- rutile-structured SnO₂(110) after surface fluorination to 9.3 F/nm², reaction Sn(OiPr)* + F* + iPrOH(g) → Sn(OiPr)2* + HF(g) at a top Sn atom (originally bonded to 5 O and 1 F), 1.29 nm² cell: r²SCAN+rVV10 (remark: not checked against measurements; a state may be metastable; sensitive to the slab's thickness) ΔE_uptake of the ligand 2.26 eV
- GaF₃(01-12) slab at its fivefold-coordinated site, reaction Ga(N2H4)* + N2H4(g) → Ga(N2H4)2* at a top Ga atom (originally bonded to 5 F), 2.01 nm² cell: RPBE//r²SCAN+rVV10 (remark: not checked against measurements; a state may be metastable) ΔE_uptake of the ligand 0.00 eV
- a-AlF₃, reaction Al* + NH3(g) → Al(NH3)* at a top Al atom (originally bonded to 5 F), 1.39 nm² cell: HSE06-D3(BJ)//r²SCAN+rVV10 (remark: not checked against measurements; a state may be metastable; one site of one small amorphous model) ΔE_uptake of the ligand -1.35 eV
- CoCl₂(10-14) with a single CoCl₂ unit added, reaction Co(hfac)* + Cl* + Hhfac(g) → Co(hfac)2* + HCl(g) at the added Co atom (originally bonded to 4 Cl), 1.49 nm² cell: r²SCAN+rVV10 (remark: not checked against measurements) ΔE_uptake of the ligand -0.06 eV
- a-HfOF₂, reaction Hf(C2H5)2* + F* + C2H6(g) → Hf(C2H5)3* + HF(g) at a top Hf atom (originally bonded to 6 F), 1.39 nm² cell: RPBE//r²SCAN+rVV10 (remark: not checked against measurements; one site of one small amorphous model) ΔE_uptake of the ligand 2.84 eV
- CuCl(110) slab, reaction Cu(NH3)* + NH3(g) → Cu(NH3)2* at a top Cu atom (originally bonded to 3 Cl), 1.60 nm² cell: r²SCAN+rVV10 (remark: not checked against measurements; a state is an ion pair, not a neutral adsorbed molecule; the whole slab distorted, so it may not be the real surface) ΔE_uptake of the ligand -0.91 eV
- ScF₃(100) surface at a six-coordinate site, reaction Sc(NMe2)* + F* + HNMe2(g) → Sc(NMe2)2* + HF(g) at a top Sc atom (originally bonded to 6 F), 1.62 nm² cell: ωB97M-V//r²SCAN+rVV10 (remark: not checked against measurements; a state may be metastable) ΔE_uptake of the ligand 1.34 eV
- clean CuO(111), reaction CuCl2* + TMEDA(g) → CuCl2(TMEDA)* (TMEDA = tetramethylethylenediamine) at a top Cu atom (originally bonded to 3 O), 1.39 nm² cell: r²SCAN+rVV10 (remark: not checked against measurements; a state may be metastable; another spin state is close in energy; r2SCAN+rVV10 distorts this crystal's cell) ΔE_uptake of the ligand -1.05 eV
- F-terminated m-HfO₂(-111) (18.3 F nm⁻²), reaction Hf* + pyridine(g) → Hf(py)* (py = pyridine) at a top Hf atom (originally bonded to 6 F; already out on the surface, 6.3 Å from its lattice site), in a rebuilt form of the surface, 1.31 nm² cell: r²SCAN+rVV10 (remark: not checked against measurements; the surface has many rebuilt forms, and lower ones may exist; the surface is metastable, as it has a lower form) ΔE_uptake of the ligand -1.88 eV
- LaCl₃(10-10) slab, reaction La* + Cl* + Htfac(g) → La(tfac)* + HCl(g) (tfac = trifluoroacetylacetonate) at a top La atom (originally bonded to 8 Cl), 1.96 nm² cell: HSE06-D3(BJ)//r²SCAN+rVV10 (remark: not checked against measurements) ΔE_uptake of the ligand -0.16 eV
- β-ZrF4(100) with one added ZrF4 unit, reaction Zr* + F* + SiH4(g) → ZrH* + SiH3F(g) at the added Zr atom (originally bonded to 6 F), 1.54 nm² cell: RPBE//r²SCAN+rVV10 (remark: not checked against measurements) ΔE_uptake of the ligand 0.93 eV
- GaN(0001), with three F for every four top Ga atoms, reaction Ga(hfac)* + F* + Hhfac(g) → Ga(hfac)2* + HF(g) at a top Ga atom (originally bonded to 3 N and 3 F), 1.40 nm² cell: HSE06-D3(BJ)//r²SCAN+rVV10 (remark: not checked against measurements; a state may be metastable; crowded by its periodic images; the polar slab has an unscreened field) ΔE_uptake of the ligand 1.99 eV
- (-111)-oriented β-ZrF₄ surface, reaction Zr(Me2amd)2* + F* + H(Me2amd)(g) → Zr(Me2amd)3* + HF(g) (Me2amd = N,N'-dimethylacetamidinate) at a top Zr atom (originally bonded to 6 F), 1.80 nm² cell: rev-vdW-DF2//r²SCAN+rVV10 (remark: not checked against measurements) ΔE_uptake of the ligand 0.08 eV
- fluorinated (010)-oriented beta-phase Ga₂O₃, fluorine areal density 11.6×10¹⁴ cm⁻², reaction Ga(dmae)2* + F* + Hdmae(g) → Ga(dmae)3* + HF(g) (dmae = 2-dimethylaminoethoxide) at a top Ga atom (originally bonded to 3 F and 2 O), 1.37 nm² cell: rev-vdW-DF2//r²SCAN+rVV10 (remark: not checked against measurements; a state may be metastable; crowded by its periodic images; the surface is metastable, as it has a lower form) ΔE_uptake of the ligand -0.16 eV
- F-terminated bixbyite In₂O₃(111) (3.4 F nm⁻²), reaction In(OiPr)* + F* + iPrOH(g) → In(OiPr)2* + HF(g) at a top In atom (originally bonded to 3 O and 3 F), 1.78 nm² cell: rev-vdW-DF2//r²SCAN+rVV10 (remark: not checked against measurements) ΔE_uptake of the ligand 0.01 eV
- fluorinated α-phase Al₂O₃(0001) with 10.2 F per square nanometre, reaction AlBr2* + F* + HBr(g) → AlBr3* + HF(g) at a top Al atom (originally bonded to 3 F and 3 O), in a rebuilt form of the surface, 1.37 nm² cell: HSE06-D3(BJ)//r²SCAN+rVV10 (remark: not checked against measurements; a state may be metastable; the surface has many rebuilt forms, and lower ones may exist) ΔE_uptake of the ligand 0.44 eV
- clean Cr₂O₃(01-12), reaction Cr(HCOO)2* + HCOOH(g) → Cr(HCOO)3* + H* (on O) at a top Cr atom (originally bonded to 5 O), 1.32 nm² cell: rev-vdW-DF2//r²SCAN+rVV10 (remark: not checked against measurements; a state may be metastable; the last uptake includes an O atom's return to its site) ΔE_uptake of the ligand -1.78 eV
- LaF₃(0001) slab, reaction La(tfac)2* + F* + Htfac(g) → La(tfac)3* + HF(g) (tfac = trifluoroacetylacetonate) at a top La atom (originally bonded to 9 F), 1.33 nm² cell: HSE06-D3(BJ)//r²SCAN+rVV10 (remark: not checked against measurements; a state may be metastable) ΔE_uptake of the ligand 0.57 eV
- HfF₄(100) slab, reaction Hf* + F* + H2O(g) → Hf(OH)* + HF(g) at a top Hf atom (originally bonded to 6 F), 1.52 nm² cell: RPBE//r²SCAN+rVV10 (remark: not checked against measurements) ΔE_uptake of the ligand 0.27 eV
- MgF₂(110) slab, reaction Mg(C2H5)* + F* + Zn(C2H5)2(g) → Mg(C2H5)2* + ZnF(C2H5)(g) at a top Mg atom (originally bonded to 5 F), 1.58 nm² cell: r²SCAN+rVV10 (remark: not checked against measurements) ΔE_uptake of the ligand 2.54 eV
- ZnF₂(110) with a single ZnF₂ unit added, reaction Zn* + F* + H(Me2amd)(g) → Zn(Me2amd)* + HF(g) (Me2amd = N,N'-dimethylacetamidinate) at the added Zn atom (originally bonded to 5 F), 1.65 nm² cell: r²SCAN+rVV10 (remark: not checked against measurements) ΔE_uptake of the ligand -0.57 eV
- SnF₄(001) slab, reaction Sn(CF3COO)2* + F* + CF3COOH(g) → Sn(CF3COO)3* + HF(g) at a top Sn atom (originally bonded to 6 F), 1.65 nm² cell: r²SCAN+rVV10 (remark: not checked against measurements; a state may be metastable) ΔE_uptake of the ligand 0.20 eV